Simulation summary

According to rev-vdW-DF2, the splitting of surface-bound ZnCl into adsorbed zinc and chlorine atoms on Ir(111) (remark: this method missed its lab check) has an activation barrier relative to the adsorbed reactant of 0.47 eV.

According to r²SCAN+rVV10, the etch step (*Si)GeCl3 + H(g) → *Si• + GeHCl3(g) (H• breaking the last Ge-Si back bond, from the Ge side) on Si(111) capped by a monolayer of H, one on each topmost Si (1.15 nm² supercell) has a zero-point energy contribution to the adsorption energy prior to reaction of 0.02 eV and a zero-point contribution to the reaction energy with reactants and products both at infinite separation of 0.19 eV.

At the r²SCAN+rVV10 level, AlMe2Cl adsorbed on θ-TaN(0001), with a full layer of NH in the places of the next N (undissociated, 1.12 molecules/nm²) (remark: not checked against measurements; an idealized termination) shows an adsorption energy relative to ½ [AlMe2Cl]2 of -0.51 eV.

At the r²SCAN level, interstitial H next to interstitial H in 2H-WSe2 (P63/mmc) (2H polytype, at the measured lattice, charge 0, Ci but nearly C2h symmetry, local vibrational mode: the 4th highest of 5, mainly a rattling of the whole H2 molecule) shows a change in harmonic vibrational wavenumber upon substituting deuterium for both hydrogen atoms in the defect of -173.8 cm^-1 and a ν(H)/ν(D) (harmonic, H → D at both defect H atoms) of 1.392.

At the PBEsol + Boltzmann transport with a constant mean free path level, Rb5Cd2Tl11 (Amm2) (r2SCAN structure, axes a < c < b) (remark: the same calculation in r2SCAN missed its lab check; may not be converged; so anisotropic that a polycrystal's value can lie far from the mean) shows an apparent Hall density at T = 295 K based on the magnitude of the average R<sub>H</sub> of 0.315 ×10²² cm⁻³ and a 295 K Hall mobility per nm of MFP of 3.41 cm²/Vs.

At the HISS level, oxygen interstitial (O_i) in low-density amorphous InGaZnO<sub>4</sub>, density 5.24 g/cc (at a site where it rests at charge 0 as a peroxide ion, with O bonded to Ga at 1.93 Å, In at 2.28 Å, and O bonded to Zn at 1.96 Å, In at 2.22 Å, Fermi level at the conduction band minimum, against ½O2) (remark: a learned potential made the glass; not checked against measurements, and a related check on crystals missed; a single hole may be bound too weakly; one site in one model; a lower form of another sort isn't counted) shows a defect formation energy E^f[X^q] for q = -1 of 0.13 eV.

According to binary-encounter-Bethe (BEB) theory on Hartree-Fock orbitals with an ωB97M-V threshold, gaseous WCl4 (name: tungsten tetrachloride) (remark: not checked against measurements; Hartree-Fock's electronic state may differ from DFT's) has a total ionisation cross section σ<sub>ion</sub> for 10 eV electrons of 0.242 Å², a total ionisation cross section σ<sub>ion</sub> for 12 eV electrons of 0.566 Å², a total ionisation cross section σ<sub>ion</sub> for 15 eV electrons of 1.70 Å², a total ionisation cross section σ<sub>ion</sub> for 20 eV electrons of 5.68 Å², a total ionisation cross section σ<sub>ion</sub> for 30 eV electrons of 10.9 Å² and a total ionisation cross section σ<sub>ion</sub> for 50 eV electrons of 15.2 Å².

At the HSE06 on r²SCAN+rVV10 geometries level, ZrO<sub>2</sub> in the tetragonal P42/nmc structure with Mg replacing 3.12% of the cations, charge-balanced by vacancies on 1.56% of the O sites (Zr<sub>31</sub>MgO<sub>63</sub> SQS supercell, one configuration, matched to the polar phase's (001) plane at -2% biaxial strain, own lowest-energy orientation) (remark: the same calculation in r2SCAN+rVV10 missed its lab check) shows a relative energy (polar Pca2_1 film = 0) of 12.1 meV per formula unit.

According to RPBE//rev-vdW-DF2, SiF<sub>2</sub>* dissociation to SiF* and F* on NiSi(010) with mixed Ni/Si termination (indexed with b < a < c) has an activation barrier relative to the adsorbed reactant of 0.30 eV and an E<sub>TS</sub> − E(gas-phase reactant) of -1.46 eV.

According to PBEsol ΔSCF on r²SCAN+rVV10 geometries, a surface O atom (bonded to Si, and to Mo of the adsorbate; 0.3 Å below the adsorbate-free surface's top heavy atom) beside the adsorbed product of the step O-MoCl4* + iPrOH → O-MoCl3(OiPr)* + HCl (earlier: MoCl5 binds at O-H and loses Cl as HCl) on hydroxylated α-cristobalite SiO<sub>2</sub>(101) (single silanols, 4.9 OH/nm²) (adsorption density 0.61 nm⁻²) (remark: its lab check passed, but had no case like this; the product may have lower forms) has an O 1s binding energy (referenced to the vacuum level of the adsorbate-free surface, calibrated to one measured line) of 537.28 eV and an O 1s binding energy shift relative to the substrate peak of -0.66 eV.

According to HSE, H_i in amorphous In<sub>2</sub>O<sub>3</sub> (mean over samples) (remark: a learned potential made the glass; not checked against measurements; the RPA puts such levels lower in energy; some of its traps are shallow in r2SCAN, and may ionise in a larger cell) has a CTL (+1/-1) depth from the CBM, most stable site at each charge of -0.98 eV.

At the r²SCAN+rVV10 level, wurtzite Al<sub>0.67</sub>Sc<sub>0.33</sub>N containing 8.33 at.% yttrium relative to total cations ((0001) thin film, +2% epitaxial strain, one Al<sub>28</sub>Sc<sub>16</sub>Y<sub>4</sub>N<sub>48</sub> SQS supercell, lowest unconstrained path found for ferroelectric switching of 48 f.u.) (remark: not checked against measurements) shows a transition-state energy for polarization switching, relative to the initial polar state of 42.7 meV per formula unit.

According to r²SCAN-D4//ωB97X-D3(BJ), the product complex of the gas-phase reaction Si(CH3)3(N(CH3)2) + Si(OCH3)(OSiH3)3 → Si(CH3)3(OCH3) + Si(OSiH3)3(N(CH3)2) (singlet; second reactant: a molecular model of a methoxy group; surface modeled: silica) (remark: not checked against measurements) has a ΔH(298 K) relative to separated reactants of -31.4 kJ mol⁻¹.

At the r²SCAN level, an In atom (neighbours O at 2.07, 2.07, 2.13, 2.22, 2.40 and 2.47 Å; nearest metal Ga at 3.11 Å; 4.64 Å from the defect) at an O vacancy (charge +1; the missing O was bonded to 1 In and 2 Ga; nearest metals Ga at 1.6 Å, Ga at 2.8 Å, In at 2.8 Å, In at 2.9 Å and Zn at 3.2 Å) in amorphous In-Ga-Zn oxide (In:Ga:Zn = 1:2:1) (remark: not checked against measurements; a learned potential made the glass; this method's Ga and In couplings were 30 to 70% too small in two measured radicals; the isotropic part lacks core polarization; this form is never the stable one in HSE06) shows a ¹¹⁵In Fermi contact hyperfine coupling of 148 MHz, a principal ¹¹⁵In hyperfine coupling constant of least magnitude of 147 MHz, an intermediate-magnitude principal value of the ¹¹⁵In hyperfine tensor of 148 MHz and a ¹¹⁵In hyperfine coupling tensor principal component (largest in magnitude) of 150 MHz.

According to HISS, a Si dangling bond with threefold C back-bonding near the nitrided SiO<sub>2</sub>/4H-SiC interfaces on the polar c-plane faces (0.7 Å into the 4H-SiC from interface 1, the Si face, (0001), of 4H-SiC against nitrided SiO2, total charge 0, reaction: Si• + HF → Si-F + H) (remark: one path at one site in one model; not checked against measurements) has a TS energy referenced to the separated reactants, neutral dangling bond and gas-phase HF of 1.27 eV and a reaction energy ΔE<sub>r</sub> with non-interacting reactants and non-interacting products of -0.58 eV.

According to r²SCAN+rVV10, the reaction Ta(NMe2)5 → Ta(NMe2)4* + NMe2* (Ta(NMe2)5 = pentakis(dimethylamido)tantalum) at a full inhibitor layer of (dimethylamino)trimethylsilane (bound by SiMe3(NMe2) → SiC5H14N* + ½ H2; 2.0 per nm²) on bare tungsten(110) (surface cell area 1.48 nm²) (remark: not checked against measurements; the inhibitors move aside, over an unknown barrier) has a transition-state energy referenced to the reactants at infinite separation of 2.14 eV, a ΔE‡ (from the adsorbed state) of 2.77 eV and a ΔE<sub>TS</sub> = E<sub>TS</sub>(with inhibitor) − E<sub>TS</sub>(without inhibitor), best site on each surface of 4.69 eV.

According to ωB97M-V/SMD//B3LYP-D4, the aqueous cleavage of the Si-N bond of Si(NH2)2(OH)-NHSiH3 (a cluster model of silicon nitride) by H3PO4 (3 further explicit waters, etchant at 1 mol/L, associative path) (remark: this method missed its lab check) has a ΔG<sub>RC</sub> relative to isolated reactants (T = 25 °C) of -12.8 kJ mol⁻¹, a Gibbs free energy of the first transition state (Si-O bond formation and 3 H transfers) relative to the separated reactants at 25 °C of 9.0 kJ mol⁻¹, a ΔG(INT1, adduct) at 25 °C relative to separated reactants of -39.3 kJ mol⁻¹, a Gibbs energy ΔG of transition state 2 (transfer of hydrogen) relative to the infinitely separated reactants at 25 °C of -1.3 kJ mol⁻¹, a ΔG(IM2) relative to isolated reactants (adduct, T = 25 °C) of -42.9 kJ mol⁻¹ and a Gibbs energy ΔG of the Si–N bond-breaking transition state TS3 at 25 °C referenced to infinitely separated reactants of -25.0 kJ mol⁻¹.

At the r²SCAN+rVV10 level, Y-substituted rutile TiO<sub>2</sub> with interstitial lithium (8-f.u. supercell, 2 Y_Ti, 2 Li_i) (lowest arrangement found, stress-free, space group Ima2) (remark: not checked against measurements) shows a CN_eff(Y) of 5.9, a Δr<sub>max</sub>(Y) from the ideal site of 0.10 Å, a Δr<sub>max</sub>(O) from the ideal site of 0.25 Å, an average Li bond length of 1.873 Å, a min. Li bond length of 1.817 Å and a CN_eff(Li) of 3.8.

According to ωB97M-V//ωB97X-D3(BJ), gaseous IrClBr2⁺ (quartet, cation of: dibromochloroiridium) (remark: a ground state's spin is unsure) has an electronic spin-state splitting E<sub>doublet</sub> − E<sub>quartet</sub> of 0.02 eV.

At the HSE level, vacant O site in amorphous In–Ga–Zn oxide (In:Ga:Zn = 4:1:1) (simulation cell of 174 atoms, sample ID 7, Fermi level at the conduction band bottom, energies vs. ½O<sub>2</sub>) (remark: a learned potential made the glass; not checked against measurements) shows a site-minimum formation energy, charge +2 of 1.71 eV.

According to transition-state theory on r²SCAN+rVV10, one H2O molecule in a-SiCN:H with 39 at.% H (modeled as Si<sub>36</sub>N<sub>22</sub>C<sub>28</sub>H<sub>54</sub>) (in the limiting constriction of one cell, whose centre lies 1.94 Å from the nearest atom of the undistorted network, shortest contact 1.90 Å for H···H) (remark: not checked against measurements; the glass is a bond-switching model; may hold only below about 10^3 Pa; for the intact gas, which may also react with the glass; uncertain by an order of magnitude or more; a real film may be far more permeable) has a decimal logarithm of the permeability P (mol m⁻¹ s⁻¹ Pa⁻¹) of that simulation cell in the dilute-gas limit at 25 °C of -15.9.

At the GGA-PBEsol level, O randomly substituted for N in tantalum heminitride (Ta<sub>2</sub>N) (P-3m1) (concentration 36% on the nitrogen sublattice, 12.1 per 100 sites overall) (remark: a cell changed shape, which a film might not allow) shows a closest O···O contact of 2.78 Å, a smallest separation between any oxygen atom and its nearest nitrogen neighbour of 2.80 Å, a smallest separation between any oxygen atom and its nearest tantalum neighbour of 2.19 Å, a closest N···N contact of 2.87 Å, a smallest separation between any nitrogen atom and its nearest tantalum neighbour of 2.15 Å and a closest Ta···Ta contact of 2.73 Å.

According to LAK on r²SCAN geometries, an O atom (bonded to 3 Ga; to 4 Ga without the defect; 2.63 Å from the defect) at an O vacancy (charge +2; the missing O was bonded to 3 Ga; nearest metals Ga at 2.1 Å, Ga at 2.4 Å, Ga at 3.0 Å, Ga at 3.2 Å and Ga at 3.5 Å) in a-Ga<sub>2</sub>O<sub>3</sub> (remark: such values missed their lab check; a learned potential made the glass; the structure isn't a minimum in HSE06; includes a lasting rearrangement of the glass) has a NQCC C_Q for ¹⁷O of 5.98 MHz.

At the HSE06 on r²SCAN geometries level, an O atom (bonded to 4 In; to 3 In without the defect; 3.80 Å from the defect) at an O vacancy holding one H (charge -1; as H on metal; the missing O was bonded to 3 In and 1 Ga; nearest metals In at 1.7 Å, Ga at 2.2 Å, In at 2.2 Å, Ga at 2.5 Å and Ga at 3.5 Å) in amorphous indium-gallium oxide (2:1 In:Ga) (remark: such values missed their lab check; a learned potential made the glass; metals trap two of the electrons, and in HSE06 such forms are almost never as stable as charge +1) shows a NQCC C_Q for ¹⁷O of 3.29 MHz.